r2SCAN run on Zr4Rh2B11 (R-3m, #166) finished: energy of formation = -0.77 eV per atom
r2SCAN run on NbSbO5 (P-1, #2) finished: energy of formation = -2.18 eV per atom
r2SCAN run on RbLiO2 (P21/c, #14) finished: energy of formation = -1.33 eV per atom
r2SCAN run on WP6O9 (P63/mmc, #194) finished: energy of formation = -1.68 eV per atom
HSE06 run on BeBCN3 (P63/m) finished: energy of formation = -0.83 eV per atom
r2SCANh run on PbLa3Mo6O24 (P1, #1) finished: energy of formation = -2.47 eV per atom
r2SCAN run on hexagonal OsB2 finished: energy of formation = -0.22 eV per atom
OFR2 run on Mn2NbGa (Fm-3m, #225) finished: energy of formation = -0.20 eV per atom
r2SCAN run on CaYAlGeO6 (P21) finished: energy of formation = -3.07 eV per atom
r2SCAN run on NiCu12Ga3 (P63/mmc, #194) finished: energy of formation = -0.07 eV per atom
r2SCAN run on Ta4Ni2Rh3Ir7 (P-4m2) finished: energy of formation = -0.66 eV per atom
r2SCAN+rVV10 run on AgMgF3 (Pnma, #62) finished: energy of formation = -2.82 eV per atom